Computed values

According to r²SCAN, InZrS₂ in P-3m1 has an In-5s N(E_F) per eV per In atom of 0.078, an In-5p N(E_F) per eV per In atom of 0.54, a Zr-4d N(E_F) per eV per Zr atom of 0.77 and a S-3p N(E_F) per eV per S atom of 0.096. At the r²SCAN level, Li₂La₃Pb₄ in C2/m shows a La-5d N(E_F) per eV per La atom of 0.77, a La-4f N(E_F) per eV per La atom of 0.060, a Pb-6s N(E_F) per eV per Pb atom of 0.016 and a Pb-6p N(E_F) per eV per Pb atom of 0.28. At the r²SCAN level, DyAuSn in P6₃mc shows a Dy-5d N(E_F) per eV per Dy atom of 0.21, an Au-5d N(E_F) per eV per Au atom of 0.034, a Sn-5s N(E_F) per eV per Sn atom of 0.004 and a Sn-5p N(E_F) per eV per Sn atom of 0.068. At the r²SCAN level, Ca2CuIn3 in Cm shows a Ca-3d N(E_F) per eV per Ca atom of 0.39, a Cu-3d N(E_F) per eV per Cu atom of 0.090, an In-5s N(E_F) per eV per In atom of 0.038 and an In-5p N(E_F) per eV per In atom of 0.44. At the r²SCAN level, Co3Ga2Ge in Cmmm shows a Co-3d N(E_F) per eV per Co atom of 0.45, a Ga-4s N(E_F) per eV per Ga atom of 0.032, a Ga-4p N(E_F) per eV per Ga atom of 0.14, a Ge-4s N(E_F) per eV per Ge atom of 0.040 and a Ge-4p N(E_F) per eV per Ge atom of 0.15. According to r²SCAN, Ta₃Nb₆Rh in P2₁/m has a Ta-5d N(E_F) per eV per Ta atom of 0.81, a Nb-4d N(E_F) per eV per Nb atom of 0.83 and a Rh-4d N(E_F) per eV per Rh atom of 0.39. At the r²SCAN level, VCu3Zn2 in P4/mmm shows a V-3d N(E_F) per eV per V atom of 1.18, a Cu-3d N(E_F) per eV per Cu atom of 0.12 and a Zn-3d N(E_F) per eV per Zn atom of 0.007. According to r2SCAN+rVV10, Y₈CP₃Te₄ in R-3m has an Y-4d N(E_F) per eV per Y atom of 0.58, a C-2p N(E_F) per eV per C atom of 0.081, a P-3p N(E_F) per eV per P atom of 0.071, a Te-5s N(E_F) per eV per Te atom of 0.005 and a Te-5p N(E_F) per eV per Te atom of 0.093. At the r2SCAN+rVV10 level, Ba₄SnBi₄ in P4₂/nmc shows a Ba-5d N(E_F) per eV per Ba atom of 0.050, a Sn-5s N(E_F) per eV per Sn atom of 0.025, a Sn-5p N(E_F) per eV per Sn atom of 0.008, a Bi-6s N(E_F) per eV per Bi atom of 0.001 and a Bi-6p N(E_F) per eV per Bi atom of 0.11. At the r²SCAN level, Ca2PdCuSb2 in P-6m2 shows a Ca-3d N(E_F) per eV per Ca atom of 0.14, a Pd-4d N(E_F) per eV per Pd atom of 0.33, a Cu-3d N(E_F) per eV per Cu atom of 0.099, a Sb-5s N(E_F) per eV per Sb atom of 0.011 and a Sb-5p N(E_F) per eV per Sb atom of 0.42. According to r²SCAN, Ba₃BiRu₂O₉ in P-3m1 has a Ba-5d N(E_F) per eV per Ba atom of 0.035, a Bi-6s N(E_F) per eV per Bi atom of 0.002, a Bi-6p N(E_F) per eV per Bi atom of 0.014, a Ru-4d N(E_F) per eV per Ru atom of 1.01 and an O-2p N(E_F) per eV per O atom of 0.090. At the r²SCAN level, La2Cu2GeSi in P-6m2 shows a La-5d N(E_F) per eV per La atom of 0.45, a La-4f N(E_F) per eV per La atom of 0.024, a Cu-3d N(E_F) per eV per Cu atom of 0.048, a Ge-4s N(E_F) per eV per Ge atom of 0.002, a Ge-4p N(E_F) per eV per Ge atom of 0.14 and a Si-3p N(E_F) per eV per Si atom of 0.11. According to r²SCAN, TiW3 in Immm has a Ti-3d N(E_F) per eV per Ti atom of 0.99 and a W-5d N(E_F) per eV per W atom of 0.49. According to r²SCAN, SrEuZn₂O₂S₂ in P3m1 has a Sr-4d N(E_F) per eV per Sr atom of 0.003, a Eu-5d N(E_F) per eV per Eu atom of 0.017, a Eu-4f N(E_F) per eV per Eu atom of 0.98, a Zn-3d N(E_F) per eV per Zn atom of 0.00, an O-2p N(E_F) per eV per O atom of 0.008 and a S-3p N(E_F) per eV per S atom of 0.005. According to r²SCAN, AgZnGa₄ in P2/c has an Ag-4d N(E_F) per eV per Ag atom of 0.068, a Zn-3d N(E_F) per eV per Zn atom of 0.011, a Ga-4s N(E_F) per eV per Ga atom of 0.096 and a Ga-4p N(E_F) per eV per Ga atom of 0.30. According to r²SCAN, SrPdGaSn in R3m has a Sr-4d N(E_F) per eV per Sr atom of 0.39, a Pd-4d N(E_F) per eV per Pd atom of 0.21, a Ga-4s N(E_F) per eV per Ga atom of 0.061, a Ga-4p N(E_F) per eV per Ga atom of 0.39, a Sn-5s N(E_F) per eV per Sn atom of 0.025 and a Sn-5p N(E_F) per eV per Sn atom of 0.51.